When Zn₃SnSeTe₃ (R3m) is calculated with PBEsol, the density is 6.274 g/cm³, the mean distance to the nearest neighbour is 2.667 Å, the lattice constant a is 4.142 Å, the lattice constant c is 41.50 Å and the mean distance from the Zn site to its first shell of neighbours is 2.789 Å.

We ran r2SCAN on Ag2ZnSiTe4 (I-42m) and found that its volume is 30.0 Å³/atom.